DFT results

## HfS₂, point defect Ti_{Hf} in a sheet, 11.1% Ti
rev-vdW-DF2 results
ionization potential: 6.6 eV

## PbSnSSe (space group Pm), sheet, 2 layers
DFT (r2SCAN) results
remark: doubtful
ionization potential: 5.2 eV

## (100) ULi₃O₄ surface (space group I4/mmm, tetragonal), 4.4 Å film
DFT (r2SCAN) results
ionization potential: 3.0 eV

## (100) CoBaTe₂O₈ surface (space group C2/m, monoclinic), 4.2 Å film
DFT (r2SCAN) results
ionization potential: 6.4 eV

## Zn2Ge3O8, (100) film, about 10 Å thick (on the ordered crystal's own axes), with Cd for the outermost Zn
vdW-DF3-opt2 results
ionization potential: 5.2 eV

## (100) Nb₂TaO₆ surface (space group P4₂/mnm, tetragonal), 9.8 Å film
DFT (r2SCAN) results
ionization potential: 5.2 eV

## Ba2PdPH (space group P21/m), (100) surface, 13.0 Å film
DFT-PBEsol results
ionization potential: 1.7 eV

## (010) Zn₂Mg₂S₃Te surface (space group Cm, monoclinic), 8.0 Å film
DFT (r2SCAN) results
ionization potential: 6.2 eV